Crystal	Symmetry	Case	Method	Remark	Result
amorphous TiO2 with 4.1 OH/nm²	-	bis(ethylcyclopentadienyl)ruthenium adsorbed on a full inhibitor layer of butanethiol (bound by BuSH + OH* → C4H9S* + H2O; 2.7 per nm²), slab cell with a surface area of 1.46 nm²	r²SCAN+rVV10	not checked against measurements; one patch of a glass that a learned potential made	non-dissociative adsorption energy (negative if bound) -0.84 eV
amorphous oxide of In and Ga in the atomic ratio 2:1	-	O atom (bonded to 2 In and 2 Ga; 2.59 Å from the defect) at an O vacancy holding one H (charge +1; as H on metal; the missing O was bonded to 3 In and 1 Ga; nearest metals In at 2.1 Å, Ga at 2.1 Å, In at 2.4 Å, In at 2.6 Å and In at 3.3 Å)	r²SCAN	not checked against measurements; a learned potential made the glass; without the cell's charged background, about 0.2 eV higher per unit of positive charge; with the core hole its sign may differ	initial-state chemical shift of the O 1s binding energy from its mean in the defect-free film 0.50 eV; initial-state O 1s core-level shift (CLS) from the same atom's binding energy in the pristine structure 0.44 eV
baddeleyite-type hafnium oxide	-	N interstitial (N_i), at the energy minimum of the migration path	r²SCAN	not checked against measurements	lowest principal elastic dipole moment at charge +3 and EF = Ev (positive sign: defect expands the lattice) 4.2 eV; median eigenvalue of Pij for q = +3 and EF = Ev (positive = lattice expansion) 11.1 eV; highest principal component of the elastic dipole tensor, P_max (charge state +3, Fermi level at the valence band maximum, positive for expansion of the host) 17.2 eV
the aqueous cleavage of the Ga-P bond of Ga(OH)2(H2O)-PH2 (a cluster model of GaP) by OH⁻	-	4 further explicit waters, etchant at 1 mol/L, hydrolysis	PBE0-D3(BJ)/SMD//B3LYP-D4	this method missed its lab check; the vibrations don't confirm a saddle; the metal has fewer neighbors than in many solids, so may react far more easily than its film; the metal may hold too few waters; ωB97M-V's barriers on metals are below measured ones	ΔG‡(25 °C, largest rise from reactants or any earlier minimum) 91.7 kJ mol⁻¹; log10 k (Eyring, per bond, k in s⁻¹, 25 °C, 1 M etchant) -3.3
diffusion of the B interstitial or interstitialcy along the Σ5 (210)[001] symmetric tilt grain boundary in diamond-cubic Si	-	charge 0	DD-PBE0	not checked against measurements; its electronic state is unsure	migration energy barrier in the [001] direction 1.02 eV; migration energy barrier in the [1-20] direction 1.09 eV; migration barrier along the easiest direction, referenced to bulk 0.63 eV; migration barrier in the easiest direction minus the bulk's, plus the segregation energy -0.40 eV
ScSi	Cmcm	(110) surface, outer planes as cut: Si/Sc/Sc/Si at depths of 0.0/1.0/2.1/3.1 Å, axes: 4.0 × 9.9 × 3.7 Å	rev-vdW-DF2	not checked against measurements	E_surf 2.36 J m-2
amorphous In-Ga-Zn oxide (In:Ga:Zn = 3:2:1)	-	O atom (bonded to 2 In, 1 Ga and 1 Zn; 3.86 Å from the defect) at interstitial H (charge -1; as H on metal; nearest metals In at 1.7 Å, In at 2.0 Å, Ga at 2.6 Å, Ga at 2.7 Å and Ga at 3.5 Å)	HSE06 on r²SCAN geometries	such values missed their lab check; a learned potential made the glass; usually not the lowest form at this charge	¹⁷O quadrupolar coupling constant C_Q -2.24 MHz
La- and Nb-codoped o-HfO2 (Pca2₁), La at 6.25% and Nb at 6.25% of the cation sublattice	-	(001) thin film under -2% epitaxial strain, equal biaxial, one Hf28La2Nb2O64 SQS supercell, single-domain, Cartesian 1 along the longest lattice vector of the polar cell, 3 along +P with fluorite as the zero of polarization	r²SCAN	not checked against measurements	e33 -0.79 C/m²; e31 -1.24 C/m²; e32 -1.38 C/m²; e15 -0.08 C/m²; e24 0.87 C/m²
neutral complex [Cu(C2H3O2)2(H2O)3] in water	-	square pyramidal, doublet, ligand bound by 2 carboxyl O; ligand, in any protonation state: acetate	B3LYP-D4/C-PCM with no outer waters	-	highest normal-mode frequency (harmonic) 3839 cm^-1
CH3CH(a) → CH3(a) + CH(a), NiSi(111), Ni/Si termination	-	-	harmonic transition-state theory on r²SCAN+rVV10//rev-vdW-DF2	the same calculation in rev-vdW-DF2 missed its lab check on barriers	log₁₀ of the forward rate constant kf (s⁻¹) at 200 °C -7.9; log₁₀ of the forward rate constant kf (s⁻¹) at 300 °C -4.2; log₁₀ of the forward rate constant kf (s⁻¹) at 400 °C -1.7; log10 of the reverse rate coefficient in s⁻¹ per surface site at 300 °C, for unit coverages of the reacting species -10.3
amorphous InGaZnO4	-	O atom (bonded to 2 In and 1 Ga; 3.69 Å from the defect) at interstitial H (charge +1; as a hydroxyl; nearest metals Ga at 2.3 Å, Ga at 2.4 Å, Zn at 2.6 Å, Zn at 2.6 Å and Ga at 2.9 Å)	HSE06 on r²SCAN geometries	such values missed their lab check; a learned potential made the glass	¹⁷O quadrupolar coupling constant C_Q 5.33 MHz
4H-SiC	P63mc	Sc on Si's site next to Si on C's site, 4H polytype, charge 0, C3v symmetry, atom: the defect's Si, with 3 Si and 1 Sc as neighbours	r²SCAN	-	on-site force constant along the stiffest axis (all other atoms fixed) 23.7 eV/Å²; on-site IFC (intermediate axis, other atoms fixed) 23.6 eV/Å²; on-site force constant along the softest direction (all other atoms fixed) 16.0 eV/Å²